## F₁₂Pb₃Sn (P4/mmm)
vdW-DF results
hole effective mass mh* harmonically averaged over directions: 0.910 m0

## Ba4SnGe3O12 (P1)
DFT-r2SCAN results
hole effective mass mh* harmonically averaged over directions: 3.028 m0
mixing energy relative to BaGeO₃ and BaSnO₃ in the P212121 structure: 15.63 meV per atom

## CuAlTe₂ (copper aluminium ditelluride) (Pm)
rVV10 results
hole effective mass mh* harmonically averaged over directions: 0.296 m0
Hill-averaged shear modulus GH: 12.72 GPa
VRH-averaged elastic modulus E: 32.76 GPa
VRH Poisson's ratio: 0.288

## AsFr₂Sb₂ (Fmmm)
DFT-HSE06 results
hole effective mass mh* harmonically averaged over directions: 0.498 m0
mixing energy relative to Fr₂Sb₃ and Fr₂As₃ in the Fmmm structure: 18.03 meV per atom

## HfS₂Se₂Zr (C2/m), free-standing 2D crystal, 5-layer-thick film
r2SCAN+rVV10 results
hole effective mass mh* harmonically averaged over directions: 0.233 m0

## Cs2AgAuCl2Br4 (I4/mmm)
DFT-r2SCAN results
hole effective mass mh* harmonically averaged over directions: 0.325 m0

## Al₅As₆In (P31m)
DFT-HSE06 results
hole effective mass mh* harmonically averaged over directions: 0.287 m0
Hill-averaged shear modulus GH: 40.52 GPa
VRH-averaged elastic modulus E: 102.5 GPa
mixing energy relative to InAs and AlAs in the P63mc structure: 2.922 meV per atom
VRH Poisson's ratio: 0.265
hardness (Vickers, empirical estimate): 6.118 GPa

## Bi₂I₂SSe (Pm), free-standing 2D crystal, 2-layer-thick film
rVV10 results
hole effective mass mh* harmonically averaged over directions: 1.502 m0